| Formula | System | Functional | Remark | k_L (T = 300 K, boundary scattering length 20 nm) [W/mK] | k_L (T = 300 K, boundary scattering length 100 nm) [W/mK] | k_L (T = 300 K, boundary scattering length 1000 nm) [W/mK] |
|---|---|---|---|---|---|---|
| 4H-carborundum | Ir_Si center, 4H, hex. Si site, net charge +1, 1E+20 defects/cc, excl. free-carrier scattering, orientation avg. | r²SCAN + T-matrix and Boltzmann transport | this method missed its lab check on dopants that give free carriers; the defect's scattering is probably a little low | 25.7 | 55.2 | 85.8 |